Crystal & Space group & Case & Theory & Remark & Result & measured \\
\hline
HfO2(-111) (monoclinic, hydroxylated, 2.3 terminal OH nm⁻² + 2.3 bridging OH nm⁻²) & - & F atom (bonded to Hf of the surface; accepting an H bond from O) of reacted NF3 (split into FN (on O) and 2 × F (on Hf)), surface concentration Γ = 0.76 nm⁻² & PBEsol ΔSCF on r2SCAN+rVV10 geometries & its lab check passed, but had no case like this; other products may be lower & F 1s core-electron binding energy (CEBE) from the adsorbate-free substrate's vacuum level on a scale anchored to one measured line 688.68 eV & - \\
Al3Sc intermetallic & Pm-3m, #221 & freestanding (111) thin film (t = 1.18 nm), 5 atomic layers thick, top surface covered by an ordered nitrogen overlayer at 3.5 atoms nm⁻² & RPBE on rescaled r2SCAN geometries & this method missed its lab check on elements' work functions & average work function of the top and bottom surfaces 4.39 eV & - \\
interstitial hydrogen in amorphous indium gallium zinc oxide (In:Ga:Zn = 1:1:2) & - & 162-atom supercell, sample 5 & r2SCAN + transition-state theory & a learned potential made the glass; not checked against measurements & proton-to-deuteron diffusion coefficient ratio at 100 °C 2.2; proton-to-deuteron diffusion coefficient ratio at 200 °C 2.0; proton-to-deuteron diffusion coefficient ratio at 300 °C 1.9; proton-to-deuteron diffusion coefficient ratio at 400 °C 1.7 & - \\
amorphous Ga-Zn-O with Ga:Zn = 2:1 & - & O atom (bonded to 2 Ga and 1 Zn; 3.26 Å from the defect) (the lower in coupling of 2 such) at an O vacancy (charge +2; the missing O was bonded to 3 Ga; nearest metals Ga at 2.4 Å, Ga at 2.5 Å, Ga at 2.6 Å, Ga at 2.8 Å and Zn at 3.0 Å) & HSE06 on r2SCAN geometries & such values missed their lab check; a learned potential made the glass; includes a lasting rearrangement of the glass & ¹⁷O C_Q 3.34 MHz & - \\
tetragonal (P42/nmc) HfO2 with Ce on 12.5% of the cation sites & - & clamped to the polar phase's (111) plane at -2% biaxial strain, in its own lowest orientation, one quasi-random Hf28Ce4O64 cell & r2SCAN & the same calculation in r2SCAN+rVV10 missed its lab check; the tetragonal cell is distorted, and is tetragonal only on average & εr^S (static, mean) 26.1; static ε^S33 in the film frame, fourfold axis at ~55° to the film normal 21.8; smallest principal value of εr^S (static) 18.0; middle eigenvalue of the static dielectric tensor at fixed strain 25.2; largest principal static relative permittivity ε^S 35.1 & - \\
antiparallel bilayer of GaSe in AbbA CbbC stacking & - & stacking notation starts at the bottom, capitals mark anions & optB86b-vdW & not checked against measurements & interlayer shear mode (SM) frequency for rigid layers 13.9 cm^-1; out-of-plane rigid-layer mode frequency 23.9 cm^-1 & - \\
Si-Si bond cleavage in SiH2(OH)-SiH3 (a cluster model of silicon) by HF in aqueous solution & - & 3 added explicit waters, c(etchant) = 1 mol/L, along the associative path & DLPNO-CCSD(T)/CBS//B3LYP-D4 plus ωB97M-V/SMD solvation & this method missed its lab check & reactant-complex free energy at 25 °C, referenced to the free reactants 23.8 kJ/mol; ΔG of the first intermediate (adduct) vs. separated reactants at 25 °C 71.9 kJ/mol; relative Gibbs energy of TS2 (Si-Si cleavage, 25 °C, separated reactants = 0) 94.9 kJ/mol; Gibbs free energy of the second intermediate (bond cleaved, new group on the central atom) relative to the separated reactants at 25 °C 82.2 kJ/mol; Gibbs free energy change from the separated reactants to the product complex at 25 °C -102.1 kJ/mol & - \\
Al3Zr & I4/mmm & interstitial Zr, D023 structure & PBEsol + transition-state theory with r2SCAN vibrations & the same calculation in r2SCAN missed its lab check on diffusion in compounds; its lowest form is Zr on Al's site plus Al interstitial; a lower path may exist & log₁₀ of the defect's own diffusivity parallel to c (cm²/s, not multiplied by defect concentration) at 300 °C -35.0 & - \\
monoclinic (P21/c) HfO2 with Al on 3.12% of the cation sites and F on 1.56% of the anion sites & - & stress-free, one quasi-random Hf31AlO63F cell & HSE06 on r2SCAN+rVV10 geometries & not checked against measurements & energy above the polar orthorhombic phase (Pca2_1) -69.1 meV per formula unit & - \\
4H-SiC & P6_3mc, #186 & substitutional Cu impurity at the Si site (Cu_Si), Si(h) site, total magnetization 2 μ_B (q = -1) and 1 μ_B (q = -2) & DD-r2SCAN & - & total mass-weighted distortion ΔQ (-1/-2) 0.74 amu^½ Å; largest atomic displacement between the -1 and -2 charge states 0.06 angstrom & - \\
Au–Pb pair (neutral atoms, isolated) & - & pair energy minus the sum of the isolated-atom energies, lowest state found & scalar-relativistic ωB97M-V & not checked against measurements & interaction energy at a separation of 0.45 Å 8369.7 eV; interaction energy at a separation of 0.5 Å 5837.7 eV; interaction energy at a separation of 0.6 Å 3090.1 eV; interaction energy at a separation of 0.7 Å 1757.8 eV; interaction energy at a separation of 0.8 Å 1041.0 eV; interaction energy at a separation of 0.9 Å 638.1 eV & - \\
hydroxylated monoclinic ZrO2(-111), with 4.5 bridging OH per nm² & - & reaction C4H9S* → C4H8 + S* + H* at a full inhibitor layer of butanethiol (bound by BuSH + OH* → C4H9S* + H2O; 3.0 per nm²), 1.33 nm² cell & transition-state theory on ωB97M-V//r2SCAN+rVV10 & r2SCAN+rVV10 missed its lab check on layers' densities and losses; the loss may only thin the layer; with estimated vibrations & log10(r_net / s⁻¹) per site at 150 °C, competing reactions neglected -15.5; log10(r_net / s⁻¹) per site at 250 °C, competing reactions neglected -10.0; log10(r_net / s⁻¹) per site at 350 °C, competing reactions neglected -6.3; log10(r_net / s⁻¹) per site at 450 °C, competing reactions neglected -3.6 & - \\
near-interface Si dangling bond with three O back-bonds at SiO2/Si(001) & - & 3.1 Å into the amorphous SiO2 from interface 1, total charge 0, reaction: Si• + H2 → Si-H + H & r2SCAN+rVV10 & one path at one site in one model; an end point may not be fully relaxed; the products have a lower arrangement; the same calculation in HSE06 missed its lab check & reverse reaction barrier 0.11 eV; energy of the final state relative to the initial state 0.34 eV & - \\
CH2CCHC(CH2)O(ads) → CH2CCHCCH2(ads) + O(ads) on Si-terminated PtSi(011) (axes b < a < c) & - & - & harmonic transition-state theory on RPBE//rev-vdW-DF2 & the surface itself rearranges & lg(k_rev/s⁻¹) at 300 °C, site-normalised, unit coverages 3.6 & - \\
rock salt ZrN & Fm-3m, #225 & S–vacancy defect pair (S_N–V_N), ground-state configuration along the migration path & r2SCAN & a rival form or path lies close; not checked against measurements & relaxation volume 11.5 Å3 & - \\
CH3 adsorbed on the Si-terminated HfSi(210) surface (b < c < a) & - & - & detailed balance with unit sticking on optB88-vdW//rev-vdW-DF2 & the same calculation in rev-vdW-DF2 missed its lab check on binding energies & log₁₀ of the desorption rate coefficient in s⁻¹ at 200 °C -2.2; log₁₀ of the desorption rate coefficient in s⁻¹ at 300 °C 1.1; log₁₀ of the desorption rate coefficient in s⁻¹ at 400 °C 3.4 & - \\
bare W(110) & - & reaction nPrCOOH → C4H7O2* + H* (by C-H scission; nPrCOOH = butanoic acid), 1.13 nm² cell & optB88-vdW//r2SCAN+rVV10 & r2SCAN+rVV10 missed its lab check on barriers & transition-state energy relative to the separated reactants -1.24 eV & - \\
B dopant on the Hf site at the 180° (010) domain wall in orthorhombic Pca2_1 Hf0.5Zr0.5O2 & - & opposite sign of tetragonal distortion in the two domains, no polar-layer offset, local Pbca structure, cations layered along [001], defect of charge -1 at fractional coordinates (0, 0, 0) of the paraelectric parent, wall area 53 Å² per defect, oxygen crosses the cation plane as the wall moves & LDA on r2SCAN+rVV10 geometries & not checked against measurements; an upper bound; uncorrected for its images' field, which can attract the wall & easier-direction activation barrier for a domain-wall step across the defect 2.045 eV; Ea for the wall step through the defect, harder direction 2.081 eV; Ea for domain-wall motion past the defect (overall, easy direction) 2.103 eV; Ea for domain-wall motion past the defect (overall, hard direction) 2.107 eV & - \\
MgO (magnesium oxide) & - & substitutional C impurity at the O site (C_O), 1E20 defects/cm3 of charge +4, C shifted off its lattice site (interstitial-like, adjacent vacancy), phonon scattering by carriers not included & r2SCAN + T-matrix and Boltzmann transport & this method missed its lab check on dopants that give free carriers & mean rate of pure mass-difference scattering of phonons by defects at 2 THz 0.0022 ns⁻¹; mean rate of pure mass-difference scattering of phonons by defects at 3 THz 0.010 ns⁻¹; mean rate of pure mass-difference scattering of phonons by defects at 4 THz 0.030 ns⁻¹; mean rate of pure mass-difference scattering of phonons by defects at 6 THz 0.12 ns⁻¹; mean rate of pure mass-difference scattering of phonons by defects at 8 THz 0.18 ns⁻¹; mean rate of pure mass-difference scattering of phonons by defects at 12 THz 8.1 ns⁻¹ & - \\
CCHCO* → CHC* + CO* on Ir(211) & - & - & rev-vdW-DF2 & not checked against measurements & reaction energy with each species adsorbed separately -1.31 eV & - \\
short-circuited SrRuO3/PbTiO3/SrRuO3 (001) capacitor with a tetragonal P4mm film and RuO2-terminated electrodes & - & thickness 13 cation planes, terminated by PbO, SrRuO3 in the cubic perovskite structure strained to match the ferroelectric, abrupt junctions, single-domain state & r2SCAN+rVV10 & not checked against measurements; a band edge is near the Fermi level in r2SCAN+rVV10, so carriers may spill into the film & film-center-to-bulk ratio of out-of-plane polarization 64 % & - \\
BPSG with an atomic ratio B:P:Si = 3:2:14 (modeled as Si28B6P4O75) & - & reaction B-O + NH3 → B-NH2 + H-O of one molecule with one B-O bond, arithmetic mean across 3 typical bonds & PBE0-D3(BJ) on r2SCAN+rVV10 geometries & barely checked against measurements; the glass is a bond-switching model; probably about 0.2 eV too low, to judge by coupled cluster on molecules & reaction barrier measured from the free molecule and the empty glass 0.98 eV & - \\
electron-induced dipolar dissociation of gaseous InFBr into Br⁻ and InF⁺ & - & - & r2SCAN-D4//ωB97X-D3(BJ) & not checked against measurements & thermochemical reaction threshold ΔE(0 K) 8.05 eV & - \\
amorphous SiO2 with 4.1 OH per nm² & - & etch step (*O)3Si(OH) + HF(g) → (*O)2SiF(OH) + *OH (HF breaking the Si-O back bond), at a site where one Si atom starts bonded to O at 1.59, O at 1.61, O at 1.64, O at 1.65 Å, 1.45 nm² cell & transition-state theory on ωB97M-V//r2SCAN+rVV10 with a CCSD(T) cluster correction & r2SCAN+rVV10 missed its lab check on barriers; a higher saddle may lie on the way; one patch of a glass that a learned potential made; one site of one small amorphous model; the surface is metastable, as it has a lower form & log10 of the rate per vacant site in s⁻¹ for barrier crossing from the gas phase, 1 Torr and 25 °C -12.1; log10 of the rate per vacant site in s⁻¹ for barrier crossing from the gas phase, 1 Torr and 250 °C -6.0; log10 of the rate per vacant site in s⁻¹ for barrier crossing from the gas phase, 1 Torr and 600 °C -2.6; lg(k/s⁻¹) at 25 °C, reactant already adsorbed -11.2; lg(k/s⁻¹) at 250 °C, reactant already adsorbed -0.9; lg(k/s⁻¹) at 600 °C, reactant already adsorbed 4.6 & - \\
Si & - & Hf interstitial (Hf_i), μ_tot(q = +2) = 2 μB, μ_tot(q = +1) = 3 μB & r2SCAN & the spin is unsure; this method missed its lab check & (2+/+) defect level above the top of the valence band 0.09 eV; (2+/+) defect level below the bottom of the conduction band 0.69 eV & Si (Fd-3m): defect level above the valence band 0.32 eV (single crystal, for Hf, double donor, interstitial, DLTS) \\
an adlayer of atomic C on Si-terminated NbSi2(10-12) & - & 1.53 nm² cell & r2SCAN+rVV10//rev-vdW-DF2 & not checked against measurements; the surface itself rearranges; at best metastable in rev-vdW-DF2; lies above a mixture of thinner and denser layers in rev-vdW-DF2 & mean formation energy per adsorbate at 7.8 per nm², against CH4(g) and H2(g) 2.38 eV; mean formation energy per adsorbate at 9.1 per nm², against CH4(g) and H2(g) 2.47 eV; mean formation energy per adsorbate at 9.8 per nm², against CH4(g) and H2(g) 2.48 eV & - \\
VN (vanadium nitride) & P-6m2, #187 & substitutional Co impurity at the N site (Co_N) & r2SCAN & - & net Bader charge of cobalt -0.56 e; atomic magnetic moment of cobalt 0.0 μ_B; relaxation volume 9.3 Å3; closest Co-V contact 2.06 angstrom; closest Co-N contact 2.15 angstrom & - \\
amorphous InGaZnO4 of low density (5.24 g/cm³) & - & Ga atom (bonded to 4 O; 2.78 Å from the defect) at an O vacancy holding one H (charge -1; as H on metal; the missing O was bonded to 2 In and 2 Zn; nearest metals In at 1.7 Å, Zn at 1.8 Å, In at 2.1 Å, Zn at 2.3 Å and Ga at 3.4 Å) & LAK on r2SCAN geometries & such values missed their lab check; a learned potential made the glass; it may ionize in a larger cell; metals trap two of the electrons, and in HSE06 such forms are almost never as stable as charge +1 & C_Q(⁷¹Ga) 25.7 MHz & - \\
bare anatase TiO2(101) & - & Cl atom (bonded to Ti of the surface; one of 2 alike) of the adsorbed product of the step HfCl3* → HfCl2* + Cl* (earlier: HfCl4 dissociates at its bond to Cl), coverage 0.86 per nm² & PBEsol ΔSCF on r2SCAN+rVV10 geometries & not checked against measurements; the product may have lower forms & Cl 2p3/2 binding energy shift relative to Cl bonded to Hf in gas-phase HfCl4 -2.99 eV & - \\
monoclinic ZrO2, space group P21/c, with Al on 12.5% and W on 6.25% of cation sites & - & unstressed, disorder represented by a single Zr26Al4W2O64 quasirandom cell & r2SCAN & not checked against measurements & pseudocubic short-axis length 5.103 angstrom; intermediate pseudocubic lattice constant 5.112 angstrom; length of the longest pseudocubic cell edge 5.355 angstrom & - \\
elementary step AlClF2* + * → AlClF* + F* on RuAl(100) with Al termination & - & - & rev-vdW-DF2 & - & r(Al···F) of the scissile bond in the transition structure 3.24 angstrom; ν_imag of the transition state (magnitude, slab frozen) 103 cm^-1; Q_ads^TS (Bader, net) -0.71 e; ZPE(TS) − ZPE(reactant state) -0.03 eV & - \\
non-crystalline In–Ga–Zn oxide with [In]:[Ga]:[Zn] = 5:1:6 & - & metal with the most spin at an O vacancy (charge +1) & HSE06 on r2SCAN geometries & not checked against measurements; a learned potential made the glass; this method's Ga and In couplings were 30 to 70% too small in two measured radicals; the isotropic part lacks core polarization; such forms are almost never the stable ones; most sites may ionize in a larger cell & isotropic ¹¹⁵In hyperfine coupling (mean over 10 sites where that is In) 2954 MHz; isotropic hyperfine coupling constant (hfcc) of indium-115, minimum for the 10 sites in which that atom is indium 1511 MHz; isotropic part of the ¹¹⁵In hyperfine tensor (highest across 10 sites where the atom concerned is In) 4762 MHz; scatter (1σ) of the isotropic ¹¹⁵In hyperfine coupling (over 10 sites where that is In) 1016 MHz; isotropic ¹¹⁵In hyperfine coupling (mean over the 3 sites where it's bonded to 3 O) 3927 MHz; isotropic ¹¹⁵In hyperfine coupling (mean over the 6 sites where it's bonded to 4 O) 2408 MHz & - \\